DFT results

triclinic ordered PbS0.5Te0.5 (space group P-1), antimony-on-lead substitution (Sb_Pb) (next to 4 S and 2 Te), 1 in 16 by DFT (r2SCAN) => lattice constant a 4.412 Å, lattice constant b 7.497 Å, lattice constant c 7.719 Å, mean distance from the doped site to its 6 nearest neighbours 2.939 Å, change in volume per atom -0.697 %
Cu3N (space group Pm-3m), Ti substituting for Cu, 1 in 24 by DFT (r2SCAN) => lattice constant a 3.801 Å, mean distance from the doped site to its 2 nearest neighbours 1.966 Å, change in volume per atom 0.984 %
Cu2ZnSnS4 (space group Pmn21) by DFT (r2SCAN) => lattice constant a 7.606 Å, lattice constant b 6.615 Å, lattice constant c 6.305 Å
orthorhombic HgPbSr (space group Cmc21) by DFT (r2SCAN) => lattice constant a 5.054 Å, lattice constant b 8.735 Å, lattice constant c 8.299 Å
orthorhombic CaO4Ti2 (space group Cmcm), tellurium-on-titanium substitution (Te_Ti), 1 in 12 by DFT (r2SCAN) => lattice constant a 3.060 Å, lattice constant b 9.824 Å, lattice constant c 10.33 Å, mean distance from the doped site to its 6 nearest neighbours 2.587 Å, change in volume per atom 3.804 %
KCuO2 (potassium cuprate(III)), (100) film, about 9 Å thick by DFT (PBEsol) => lattice constant a 5.400 Å, lattice constant b 11.44 Å, mean distance to the nearest neighbour 2.006 Å, height between the outermost atoms 6.710 Å
rhombohedral Co7Ti6 (space group R-3m) by DFT (r2SCAN) (remark: doubtful) => lattice constant a 4.756 Å, lattice constant c 26.06 Å, density 6.827 g/cm³, mean distance to the nearest neighbour 2.506 Å, shortest distance between two atoms 2.361 Å
WTiC2 (space group P31m) by DFT (r2SCAN) => lattice constant a 5.195 Å, lattice constant c 5.777 Å, density 9.434 g/cm³, mean distance to the nearest neighbour 2.084 Å, shortest distance between two atoms 2.004 Å